Simulation summary

crystal  symmetry  case  theory  remark  highest-frequency Γ mode without LO–TO splitting [cm-1]
Br4 Ga1 Hg1  P-1, no. 2  -  HSE06+D3(BJ)  without LO-TO splitting  301
C1 Ge3  P-3m1, no. 164  on the lattice of Si3C  PET-OMAD-S (machine-learned potential)  without LO-TO splitting  711